DFT results

Compound  Symmetry  Case  Functional  Remark  Result
interfacial diffusion of In at the Cu(111)/β-Si3N4(0001) coincidence interface  -  matched at 9:1 surface cells, rotated by 0°, Si3N4 strained by -0.3% and -0.3%  RPBE  the same calculation in r2SCAN missed its lab check; an idealized interface  activation energy for migration of the In–vacancy pair on Cu sites along [-101] 1.22 eV; activation energy for migration of the In–vacancy pair on Cu sites along [1-21] 1.22 eV; Em(In_i) along [-101], interstitial or interstitialcy 1.59 eV; Em(In_i) along [1-21], interstitial or interstitialcy 1.59 eV
perovskite BaZrO3 supercell of 8 formula units with 2 Ba replaced by Bi and another 1 Ba removed  -  lowest arrangement found, stress-free, space group P4mm, pseudocubic axes a ≤ b ≤ c  PBEsol on r²SCAN+rVV10 geometries  this method missed its lab check  optical dielectric constant along the a axis 4.97; bb component of the electronic dielectric tensor 4.97; ε∞ along c 4.98
Rh(acac) adsorbed on Rh(100)  -  acac: acetylacetonate  r²SCAN+rVV10//rev-vdW-DF2  the same calculation in rev-vdW-DF2 missed its lab check  energy of formation from Rh(s), CH4(g), H2O(g) and H2(g) 4.72 eV
wurtzite AlN  P63mc  W on Al's site, charge +1, spin 1, about C3v symmetry, nucleus: N with 4 Al at 1.91 to 1.99 Å and 1 W at 2.72 Å, 2.72 Å from the atom with the most spin  r²SCAN on HSE06 geometries  in a test radical the isotropic part was over 25% off the all-electron value  ¹⁴N isotropic hyperfine coupling constant 0.10 MHz; ¹⁴N anisotropic hyperfine constant b (A∥ = a + 2b) -0.04 MHz
Si vacancy near the 4H-SiC/nitrided SiO2 interface, polar faces  -  3.8 Å into the 4H-SiC from interface 2, the C face, (000-1), of 4H-SiC against nitrided SiO2, at a site bonded to 4 C  hybrid DFT (HSE06)  one site in one model; this method missed its lab check  ε(-1/-2) − E_VBM, 4H-SiC 2.43 eV; E_CBM − ε(-1/-2) in 4H-SiC 0.71 eV; -1/-2 CTL referenced to the VBM of amorphous SiO2 4.74 eV; energy from the -1/-2 transition level up to the amorphous SiO2 CBM 2.73 eV; ε(-2/-3) − E_VBM, 4H-SiC 2.83 eV; E_CBM − ε(-2/-3) in 4H-SiC 0.31 eV
cubic GaAs  -  complex formed by As-site Si and an As-site vacancy, net spin 1 μB at charge -1 and 0 μB at charge -2, in a metastable form at charge -1  DD-r²SCAN  one charge is never the lowest (negative U); the pair isn't bound at some charges; one vibration describes it poorly; such values missed their lab check  S (q = -1, from the q = -2 geometry) 55; effective phonon energy ħΩ in charge state -1, along the -1/-2 configuration coordinate 10 meV; S (q = -2, from the q = -1 geometry) 38; effective phonon energy ħΩ in charge state -2, along the -1/-2 configuration coordinate 13 meV; 0 K emission peak width (FWHM) for capture of a VBM hole by the -2 charge state 0.08 eV
vanadium nitride (V2N)  P-31m, #162  Si diffusing interstitially  RPBE on r²SCAN geometries  not checked against measurements  in-plane migration barrier, (001) plane 2.01 eV; Em (3D) 2.52 eV; highest saddle-point energy along the Si diffusion path relative to bulk Si 5.94 eV
aqueous oxidation of the Si-As bond of SiF3-AsH2 (a cluster model of arsenic-doped silicon) by HO2⁻  -  3 further explicit waters, etchant at 1 mol/L, multistep oxidation  ωB97M-V/SMD//B3LYP-D4  this method missed its lab check  electronic energy of the pre-reaction complex with respect to the separated reactants -22.3 kJ/mol; electronic energy of the adduct intermediate relative to the separated reactants -116.0 kJ/mol; TS2 electronic energy relative to the reactant asymptote, concerted As-O formation, Si-As and O-O cleavage with H transfer -60.6 kJ/mol; Eel(product complex) − Eel(separated reactants) -523.9 kJ/mol
HfZrO4  Pc  Al on Zr's site next to Si on Hf's site, polar orthorhombic phase, Hf and Zr in alternate (001) planes, charge -1, C1 symmetry, atom: the defect's Si, with 5 O as neighbours  DFT (r2SCAN)  -  on-site force constant along the stiffest axis (all other atoms fixed) 24.4 eV/Å²; middle eigenvalue of the on-site force-constant matrix with all other atoms held fixed 23.9 eV/Å²; self-force constant along the softest principal axis with the rest of the lattice frozen 20.1 eV/Å²
unsupported 6-cation-layer (001) slab cleaved from ferroelectric o-ZrO2 (Pca21)  -  polar axis c, at +1.5% biaxial strain, with 1 × (OH⁻ added on the positive face and H⁺ added on the negative face) per 27 Å² cell  r²SCAN on r²SCAN+rVV10 geometries  not checked against measurements; rough, as the bare film leaves this phase  reaction energy ΔE per +/− charge pair deposited on the surfaces of the adsorbate-free slab, with H2O as reactant (negative if downhill) -0.811 eV
aqueous reaction Si(NH2)2F-NHSiH3 + H2PO4⁻ (Si–N scission, SiN_x cluster model)  -  3 further explicit waters, etchant at 1 mol/L, associative path  ωB97M-V/C-PCM//B3LYP-D4  this method missed its lab check; the change with temperature is unreliable; probably overstates the barrier, as another protonated group would leave first; rough, as its top isn't a saddle; B3LYP-D4 and ωB97M-V disagree, so the saddle may be misplaced; ωB97M-V's Si-N barriers are far below those from measured etch rates  log10 of the reaction rate per bond in 1/s from the Eyring equation at 80 °C with 1 M etchant 3.1; log10 of the reaction rate per bond in 1/s from the Eyring equation at 160 °C with 1 M etchant 5.1
WH2F4 + H2 → WH3F3 + HF (gas-phase protonolysis)  -  -  ωB97X-D3(BJ)  -  length of the reacting W–F bond in the first reactant 1.86 angstrom; W–F Mayer bond order in the first reactant (reacting bond) 1.04; W Hirshfeld charge (first reactant) 0.83 e; d(H–H) of the reacting bond in the second reactant 0.76 angstrom; MBO(H–H) for the reacting bond in the second reactant 1.00
one adsorbed Ir atom on an Ni(100) substrate  -  -  transition-state theory on RPBE  the same calculation in r2SCAN+rVV10 missed its lab check on barriers  k_hop per path along the easiest direction (T = 25 °C) 3.5e-07 s⁻¹; k_hop per path along the easiest direction (T = 100 °C) 0.0022 s⁻¹; k_hop per path along the easiest direction (T = 250 °C) 45 s⁻¹; k_hop per path along the easiest direction (T = 400 °C) 11000 s⁻¹
amorphous HfO2 with 6.7 OH per nm²  -  surface Hf atom (bonded to 6 O, and to Cl of the adsorbate; 3.1 Å below the adsorbate-free surface's top heavy atom) beside intact adsorbed Si2Cl6, coverage 0.84 per nm²  HSE06 ΔSCF on r²SCAN+rVV10 geometries  its lab check passed, but had no case like this; one small patch, and a learned potential made the glass; its calibration, in a metal, may not carry over; at best metastable, as a reacted form is lower; less sure for a transition metal in a compound  Hf 4f7/2 core ionization energy (relative to the vacuum level of the surface with no adsorbate, calibrated using one experimental peak) 21.08 eV
the reaction RuOF4* → RuF4* + O* on Ru(0001) precovered with 11.8 Si per nm²  -  1.02 nm² cell  harmonic transition-state theory on optB88-vdW//rev-vdW-DF2  the same calculation in rev-vdW-DF2 missed its lab check on clean surfaces' barriers; the layer has a lower arrangement that the search missed; the surface itself rearranges; no saddle was found on the path; may be too fast, as any rise to the separated fragments isn't counted; further bonds break past the saddle  log10 of the fraction of gas-phase collisions with the surface that lead to reaction at 300 °C 0.0
W atom dissolved interstitially in amorphous Al3O3N  -  charge +2, Fermi level at mid-gap, mean over cells' lowest sites  PBEsol on r²SCAN geometries  not checked against measurements; a learned potential made the glass; the glass settled further in some cells  solution energy relative to bulk W 4.84 eV; solution energy relative to an isolated W atom -4.31 eV
one additional C atom incorporated in an amorphous Ta75Si25 matrix  -  in one cell, at the most stable site, with nearby atoms Ta 2.11, Ta 2.12, Ta 2.19, Ta 2.21, Ta 2.29, Ta 2.31 Å away  DFT (r2SCAN)  a learned potential made the glass  AIM charge of C -1.85 e; estimated carbon partial volume v_C 5.7 Å³; maximum host-atom displacement d_max (found for tantalum) 0.35 angstrom
amorphous In-Ga-Zn oxide (In:Ga:Zn = 5:1:3)  -  8 Ga atoms, defect-free, quenched sample 6  DFT (r2SCAN)  such values missed their lab check; a learned potential made the glass  mean absolute ⁷¹Ga quadrupolar coupling constant C_Q over all sites 17.6 MHz; average absolute ⁷¹Ga NQCC (C_Q) across the 4 sites bonded to 4 O atoms 17.2 MHz; average absolute ⁷¹Ga NQCC (C_Q) across the 3 sites bonded to 5 O atoms 17.3 MHz
cleavage of the In-O bond in In(OH)2(H2O)-OSi(OH)3 (a model cluster for In silicate) by aqueous HCl  -  3 further explicit waters, etchant at 1 mol/L, its parts already together, a path on which the metal first binds the new group  ωB97M-V/C-PCM//B3LYP-D4  this method missed its lab check; the metal has fewer neighbors than in many solids, so may react far more easily than its film; the metal may hold too few waters; ωB97M-V's barriers on metals are below measured ones; forms with a further bridge, which can be much lower, were left out  ΔG‡(25 °C, largest rise from reactants or any earlier minimum) 29.1 kJ/mol; base-10 logarithm of the per-bond Eyring rate in s⁻¹ at 25 °C and a pre-associated etchant concentration of 1 mol L⁻¹ 7.7
bare molybdenum (110) substrate  -  band of the rock of CH3 bonded to Pt (the higher in wavenumber of 2 such; one mode per cell) at the reacting site after the step Pt(MeCp)Me3 → Pt(MeCp)Me2* + Me*, 1.1 nm² cell  r²SCAN+rVV10  not checked against measurements; other bonds also changed, which the equation doesn't show; the product may have lower forms  out-of-plane IR intensity per cell 0.2 km/mol
an O vacancy with added 2 F near the interface of amorphous Al2O3 on β-Ga2O3(-201)  -  1.1 Å into the β-Ga2O3 from interface 1  hybrid DFT (HSE06)  one site in one model; not checked against measurements  binding energy (positive if bound) relative to 2 separate atoms of interstitial F 4.5 Å into the β-Ga2O3 (Fermi level at the CBM of β-Ga2O3) 2.06 eV
In-Zn-O in the amorphous phase (In:Zn at. ratio 5:1)  -  O atom (bonded to 3 In and 1 Zn; 2.82 Å from the defect) at an O vacancy with one H 4.1 Å away (charge +1; as H on metal; the missing O was bonded to 4 In; the metals nearest to the vacant site are In at 2.2 Å, In at 2.3 Å, In at 2.5 Å, In at 2.7 Å and Zn at 2.9 Å)  LAK on r²SCAN geometries  such values missed their lab check; a learned potential made the glass; the sign means little, as η is near 1  C_Q(¹⁷O) -1.80 MHz
amorphous Ga2O3  -  Ga atom (bonded to 4 O; 3.24 Å from the defect) at an O vacancy holding one H (charge +1; as H on metal; the missing O was bonded to 3 Ga; nearest metals Ga at 1.9 Å, Ga at 2.2 Å, Ga at 2.2 Å, Ga at 3.2 Å and Ga at 3.4 Å)  DFT (r2SCAN)  not checked against measurements; a learned potential made the glass; without the cell's charged background, about 0.2 eV higher per unit of positive charge; with the core hole its sign may differ  Ga 1s BE shift (initial state only) vs. mean Ga BE of the defect-free film 0.26 eV; initial-state Ga 1s core-level binding energy shift relative to the same atom in the defect-free structure 0.13 eV
In-Zn-O in the amorphous phase (In:Zn at. ratio 1:3)  -  Zn atom (bonded to 3 O and 1 H; to 4 O without the defect; 1.84 Å from the defect) at an O vacancy holding one H (charge +1; as H on metal; the missing O was bonded to 2 In and 2 Zn; nearest metals Zn at 1.9 Å, Zn at 2.2 Å, In at 2.4 Å, In at 2.4 Å and Zn at 3.1 Å)  DFT (r2SCAN)  such values missed their lab check; a learned potential made the glass; the sign means little, as η is near 1  zinc-67 quadrupolar coupling C_Q 21.9 MHz; asymmetry ηQ of the quadrupole coupling tensor 0.94